Computed values

indium monoarsenide [Pbam] by r²SCAN+rVV10 -> ρ_calc 5.54 g/cc, E_hull (compound itself excluded from the hull) 27 meV per atom, E_coh 3.19 eV/atom; vs lab value: InAs (F-43m): density 5.67 g/cm³; InAs (zincblende, F-43m): cohesive energy 3.15 eV per atom
AlSiTe [R-3m] by r²SCAN+rVV10 -> ρ_calc 3.73 g/cc, E_hull (compound itself excluded from the hull) 0 meV per atom, E_coh 3.98 eV/atom
magnesium cobalt boride Mg2CoB6 [Pmma] by DFT-PBEsol -> ρ_calc 3.69 g/cc, E_hull (compound itself excluded from the hull) 28 meV per atom, density of states at the Fermi level 0.18 per eV per atom
SnSiSe4 [I-42m] by r²SCAN+rVV10 -> ρ_calc 4.69 g/cc, E_hull (compound itself excluded from the hull) 56 meV per atom, E_coh 3.60 eV/atom
Ba16CuZn3Ga4N16 [Imm2] by optB86b-vdW -> ρ_calc 5.56 g/cc, E_hull (compound itself excluded from the hull) 42 meV per atom, density of states at the Fermi level 0.32 per eV per atom
PbSi2O6 [P-31m] by DFT-r2SCAN -> ρ_calc 6.83 g/cc, E_hull (compound itself excluded from the hull) 66 meV per atom, E_coh 5.51 eV/atom
YSnI [P4/nmm] by DFT-r2SCAN -> ρ_calc 5.91 g/cc, E_hull (compound itself excluded from the hull) 101 meV per atom, E_coh 3.90 eV/atom, density of states at the Fermi level 0.26 per eV per atom
rubidium erbium magnesium chloride RbErMgCl6 [P312] by r²SCAN+rVV10 -> ρ_calc 3.00 g/cc, E_hull (compound itself excluded from the hull) 22 meV per atom
ScRhSn [P-62m] by DFT-r2SCAN -> ρ_calc 7.91 g/cc, E_coh 5.15 eV/atom, density of states at the Fermi level 0.524 per eV per atom
HgNpO4 [Immm] by r²SCAN+U -> ρ_calc 7.57 g/cc
CaRuAl4As2 [R-3m] by DFT-r2SCAN -> ρ_calc 4.19 g/cc, E_hull (compound itself excluded from the hull) 100 meV per atom, E_coh 4.29 eV/atom, density of states at the Fermi level 0.22 per eV per atom
K8Pr6Se3S12 [P2] by r²SCAN+rVV10 -> ρ_calc 3.60 g/cc, E_hull (compound itself excluded from the hull) 10 meV per atom
manganese cobalt boride MnCo2B4 [Immm] by DFT-r2SCAN -> ρ_calc 6.69 g/cc, E_coh 5.63 eV/atom, density of states at the Fermi level 0.301 per eV per atom
Zr-Nb-Zn compound Zr2Nb2Zn [I4/mmm] by DFT-PBEsol -> ρ_calc 7.75 g/cc, E_hull (compound itself excluded from the hull) 5 meV per atom, density of states at the Fermi level 1.08 per eV per atom
ZrNi2BeBC [I4mm] by DFT-r2SCAN -> ρ_calc 6.25 g/cc, E_hull (compound itself excluded from the hull) 208 meV per atom, E_coh 5.85 eV/atom, density of states at the Fermi level 0.38 per eV per atom
copper dichloride [Pnma] by r²SCAN+rVV10 -> ρ_calc 3.54 g/cc, E_hull (compound itself excluded from the hull) -153 meV per atom, E_coh 3.05 eV/atom; vs lab value: CuCl2 (C2/m): density 3.386 g/cm³ (anhydrous), cohesive energy 2.85 eV per atom (heats of formation)
bismuth selenide bromide [Pnma] by r²SCAN+D4 -> ρ_calc 6.71 g/cc, E_hull (compound itself excluded from the hull) -20 meV per atom; vs lab value: density 6.94 g/cm³ (298 K, X-ray)
Hf-Be-Ga compound HfBeGa2 [P4/mmm] by DFT-r2SCAN -> ρ_calc 9.12 g/cc, E_hull (compound itself excluded from the hull) 67 meV per atom, E_coh 4.32 eV/atom, density of states at the Fermi level 0.19 per eV per atom
CaGa2Al2Ti5N10 [P3m1] by DFT-r2SCAN -> ρ_calc 4.88 g/cc, E_hull (compound itself excluded from the hull) 45 meV per atom, E_coh 5.83 eV/atom, density of states at the Fermi level 0.25 per eV per atom
hafnium indium phosphide Hf3InP2 [P63/mmc] by DFT-r2SCAN -> ρ_calc 10.00 g/cc, E_coh 5.72 eV/atom, density of states at the Fermi level 0.54 per eV per atom
TbB3O6 [Pbcn] by DFT-r2SCAN -> ρ_calc 4.89 g/cc, E_hull (compound itself excluded from the hull) 26 meV per atom
vanadium molybdenum oxide V2Mo3O14 [Pc] by r²SCAN+U -> ρ_calc 4.06 g/cc, E_hull (compound itself excluded from the hull) 22 meV per atom
Ti4C3O [R-3m] by DFT-r2SCAN -> ρ_calc 5.00 g/cc, E_hull (compound itself excluded from the hull) 31 meV per atom, E_coh 7.02 eV/atom, density of states at the Fermi level 0.34 per eV per atom
TiTaIrPtGe2 [Pmc21] by DFT-HSE06 -> ρ_calc 13.71 g/cc, E_hull (compound itself excluded from the hull) 162 meV per atom